DFT results

We ran HSE06 on r²SCAN+rVV10 geometries on Dy-doped layered hexagonal GaN (16.7% of cation sites, layers held flat) (stress-free, one quasi-random Ga40Dy8N48 cell) (remark: not checked against measurements; 4f levels left out) and found that its VBM relative to wurtzite, aligned at the anions is 0.71 eV and its E_CBM − E_CBM(wurtzite), aligned at the anions is -0.14 eV. We ran PBEsol with a finer k-mesh on r²SCAN+rVV10 geometries on a shorted capacitor of tetragonal (P4mm) PbTiO3 (001) between IrO2-ended SrIrO3(001) electrodes (17 cation planes thick, ending in PbO, cubic perovskite SrIrO3 strained to fit the film, abrupt single-domain model) (remark: the same calculation in r2SCAN+rVV10 missed its lab check; a band edge is near the Fermi level in r2SCAN+rVV10, so carriers may spill into the film; includes any change in the interface's bonding) and found that its electron barrier change ΔΦn upon polarization switching (away from the electrode minus toward it) is 0.98 eV. When As on Si's site next to P on Si's site in α-quartz SiO2 (P3221) (charge +1, spin 1/2, about C1 symmetry, nucleus: Si with 4 O at 1.60 to 1.64 Å, 3.19 Å from the atom with the most spin) is calculated with PBEsol on HSE06 geometries (remark: this charge is never the stable one), the spin density integrated over the atom's Voronoi cell is 0.008 electrons. When Cl_Se in free-standing monolayer 1T-ZrSe2 is calculated with HSE06 (remark: depends on the cell's size; not checked against measurements), the formation enthalpy of the neutral defect with respect to Cl2(g) and Se(s) is -0.42 eV. When the gas-phase dissociative electron attachment e⁻ + SnCl2(SMe2) → SnCl(SMe2) + Cl⁻ is calculated with B2GP-PLYP-D3(BJ)//ωB97X-D3(BJ) (remark: not checked against measurements), the thermochemical threshold Eth(0 K) is 0.51 eV. When the substitutional-interstitial Zr-C pair (Zr on the Cu site) in Cu (Fm-3m) (108-site supercell) is calculated with PBEsol on rescaled r²SCAN geometries (remark: not checked against measurements), the binding energy (most stable structure identified, positive for attraction and negative for repulsion) is 0.449 eV. When an isolated 0.67 nm thick (111) slab of Ir (Fm-3m) (3 atomic layers, with 7.8 H atoms/nm² adsorbed in an ordered layer on the top face, 300 K, current along [10-1], by projection on atomic spheres) is calculated with r2SCAN, the G_ads/G_total (ballistic, adsorbed H) is 0.1 %, the relative contribution of atomic layer 1 from the top to the ballistic conductance is 31.9 %, the relative contribution of atomic layer 2 from the top to the ballistic conductance is 31.5 % and the relative contribution of atomic layer 3 from the top to the ballistic conductance is 36.4 %. We ran rev-vdW-DF2 on CCHC(C)O adsorbed on the Ru(10-11) surface and found that its total net Bader charge summed over the adsorbate atoms is -1.27 e, its ΔΦ upon adsorption (1 adsorbate per 0.93 nm²) is 0.53 eV and its harmonic ν_max of the adsorbate is 3039 cm⁻¹. When the band of the O-H stretch of hydrogen-bonded OH bonded to Si (one mode per cell) at the reacting site after the step O-H* + SiMe3(NMe2) → O-SiMe3* + HNMe2 on OH-functionalized 4H-SiC(0001) with one group per top-layer Si atom (1.0 nm² cell) is calculated with r²SCAN+rVV10 (remark: not checked against measurements; an idealized termination; the product may have lower forms), the absolute IR intensity A per cell (E-field perpendicular to the surface) is 82 km/mol. We ran transition-state theory on PBEsol on Rh adatom (single) on Rh(111), top layer Rh_3Ge in composition (remark: not checked against measurements; the added element's arrangement is assumed; the prefactor is assumed, and may be tenfold off) and found that its exchange rate per path with a surface atom at 25 °C is 3.7e-07 s⁻¹, its exchange rate per path with a surface atom at 100 °C is 0.0023 s⁻¹, its exchange rate per path with a surface atom at 250 °C is 51 s⁻¹ and its exchange rate per path with a surface atom at 400 °C is 13000 s⁻¹. We ran HSE06 (partly with r²SCAN force constants) + T-matrix and Boltzmann transport on substitutional cobalt on the indium site (CoIn) in InP (charge -1, 3 unpaired electrons, no free-carrier scattering, 1e20 defects/cm³) (remark: the same calculation in r2SCAN missed its lab check on dopants that give free carriers; the defect's scattering is probably a little low; leaves out scattering by the defect's spin or reorientation) and found that its lattice contribution to the thermal conductivity at 200 K is 58.8 W/m-K, its lattice contribution to the thermal conductivity at 400 K is 31.4 W/m-K and its lattice contribution to the thermal conductivity at 600 K is 20.7 W/m-K. When the gas-phase reaction WF6 + Si(OOH)(OSiH3)3 → W(OOSi(OSiH3)3)F5 + HF (second reactant: a molecular model of a hydroperoxide; surface modeled: silica) is calculated with ωB97X-D3(BJ), the entropy of activation at 298 K with respect to the free reactants (singlet channel, 1 bar standard state) is -188.9 J/(mol K) and the ZPE correction to the singlet barrier height measured from the isolated reactants is -1.9 kJ/mol. When the gas-phase reaction RhHCl⁻ → RhH⁻ + Cl is calculated with ωB97M-V//ωB97X-D3(BJ) (remark: not checked against measurements), the D(0 K) is 4.64 eV. When a surface W atom (bonded to 10 W, and to Mo of the adsorbate; level with the adsorbate-free surface's top heavy atom; one of 2 alike) beside reacted MoCl5 (split into Cl2Mo (on W) and 3 × Cl (on W)) on pristine W(110) (coverage 0.88 per nm²) is calculated with RPBE ΔSCF on r²SCAN+rVV10 geometries (remark: its lab check passed, but had no case like this; other products may be lower), the Fermi-referenced W 4f7/2 XPS binding energy calibrated to a single measured peak is 31.07 eV and the W 4f7/2 binding energy shift relative to the substrate peak is -0.32 eV. When gaseous SiCl3(NMe2) (name: trichloro(dimethylamino)silane) is calculated with ωB97X-D3(BJ), the Hirshfeld charge of the silicon atom is 0.38 e, the least positive chlorine partial atomic charge (Hirshfeld) is -0.13 e, the Hirshfeld charge of the most positive chlorine atom is -0.10 e and the sum of Hirshfeld atomic charges in the dimethylamido ligand is -0.05 e. When CCC* dissociation into C2* and C* on the Ni/Si-terminated NiSi(111) surface is calculated with harmonic transition-state theory on optB88-vdW//rev-vdW-DF2 (remark: the same calculation in rev-vdW-DF2 missed its lab check on barriers; a much lower path may exist), the log10(k1/s⁻¹), forward step, T = 200 °C is -8.1, the log10(k1/s⁻¹), forward step, T = 300 °C is -4.3 and the log10(k1/s⁻¹), forward step, T = 400 °C is -1.6. When the arsenic interstitial (As_i) in GaP is calculated with HSE06 (remark: a lower state may be missing; this method missed its lab check), the E(−1/0) - E_VBM is 1.35 eV and the E_CBM - E(−1/0) is 0.91 eV. When cleavage of SiFN(CH3)2* into N(CH3)2* and SiF* on MnP-type RhSi(011) terminated by Si (axis convention b < a < c) is calculated with r²SCAN+rVV10//rev-vdW-DF2 (remark: not checked against measurements), the energy of reaction with all species adsorbed separately is 0.74 eV. When an O atom (in C7H7O; bonded to C, and to Si of the surface) of reacted benzaldehyde (turned into C7H7O (with H from the slab, on Si)) on H:Si0.5Ge0.5(100)-(2×1) with both atoms of every dimer singly H-terminated (coverage 0.82 per nm²) is calculated with HSE06 ΔSCF on r²SCAN+rVV10 geometries (remark: not checked against measurements; one random arrangement of the alloy; other products may be lower), the core-level O 1s binding-energy shift (relative to O bonded to C in gaseous benzaldehyde) is -1.05 eV. When a polar o-phase (Pca21) Hf0.5Zr0.5O2 (100) film with 6 layers of metal ions and vacuum on both sides (polar axis c, Hf and Zr in alternate planes, with 4 H2O taken up on each face per 26 Å² cell) is calculated with one-shot HSE06 on r²SCAN+rVV10 orbitals and geometries (remark: not checked against measurements), the E_rel w.r.t. monoclinic P21/c bulk and H2O(g) at 0 K is -119.8 meV per cation and the parent-crystal ΔE vs. bulk monoclinic (P21/c) is 66.1 meV per cation. When an O atom (bonded to 2 In and 2 Zn; 3.55 Å from the defect) at interstitial H (charge -1; as H on metal; nearest metals Zn at 1.7 Å, Zn at 1.8 Å, Zn at 1.9 Å, In at 3.3 Å and In at 3.3 Å) in amorphous In-Ga-Zn oxide (In:Ga:Zn = 5:1:3) is calculated with HSE06 on r²SCAN geometries (remark: such values missed their lab check; a learned potential made the glass; usually not the lowest form at this charge), the ¹⁷O QCC (C_Q) is 2.38 MHz. When an O atom (bonded to 1 In and 3 Zn; 3.71 Å from the defect) at an O vacancy (charge 0; the missing O was bonded to 3 In; nearest metals In at 1.8 Å, In at 1.9 Å, In at 2.3 Å, Zn at 3.1 Å and Zn at 3.2 Å) in amorphous In-Zn oxide (In:Zn = 1:5) is calculated with r2SCAN (remark: such values missed their lab check; a learned potential made the glass), the ¹⁷O QCC (C_Q) is -2.75 MHz and the asymmetry parameter η of the electric field gradient tensor is 0.07. When tetragonal (P42/nmc) Hf0.5Zr0.5O2 with Si on 9.38% of the cation sites (stress-free, one quasi-random Zr15Hf14Si3O64 cell) is calculated with PBEsol (remark: the same calculation in r2SCAN+rVV10 missed its lab check; the tetragonal cell is distorted, and is tetragonal only on average; the cell is held, and may deform if free), the mean strain-clamped static permittivity, electronic plus ionic is 50.6, the lowest principal static dielectric constant at constant strain is 19.7, the intermediate principal static dielectric constant at constant strain is 43.5 and the maximum principal value of the clamped static dielectric tensor (constant strain) is 88.7. We ran HSE06 on the N-for-O substitution in amorphous Ga-Zn oxide with 5 Ga to every 1 Zn (at an O site originally bonded to Ga at 1.81 Å, Ga at 1.87 Å, Ga at 1.96 Å) (remark: a learned potential made the glass; not checked against measurements, and a related check on crystals missed; a single hole may be bound too weakly; one site in one model) and found that its E_CBM - E(0/+1) is 1.63 eV, its E_CBM - E(−1/0) is 1.65 eV, its E(0/+1) - E_VBM is 1.69 eV and its E(−1/0) - E_VBM is 1.68 eV.